[DD-PBE0 on HSE06 geometries] zinc-blende GaAs [F-43m], B on Ga's site next to interstitial H, charge 0, spin 1/2, about C3v symmetry, nucleus: As with 1 H at 2.02 Å and 3 Ga at 2.42 to 2.43 Å, with the most spin (remark: the isotropic part lacks core polarization): ⁷⁵As isotropic hfcc = 186 MHz, b(⁷⁵As) (anisotropic hf term, A∥ = a + 2b) = 193 MHz